First-principles data

According to HSE, Ge5Si in P21 has a shortest distance between non-H atoms of 2.427 Å.

According to MS0, the ordered Mg<sub>0.5</sub>Zn<sub>0.5</sub>Se(010) surface in No. 26 (slab thickness = 21.3 Å) (remark: doubtful: it includes the strain energy of another functional's geometry) has a surface formation energy of 0.48 J m-2.